{"compound": "AuKF₆", "space_group": "R3̄, no. 148", "method": "r2SCAN+rVV10", "net spin moment [Bohr magnetons per atom]": 0.0}
{"compound": "beta-WSi₂", "method": "HSE06", "calculated bandgap [eV]": 0.4, "experimental value": "WSi2 (hexagonal, P6222): band gap 0.4 eV (film, from temperature dependence of resistivity, resistivity versus temperature)"}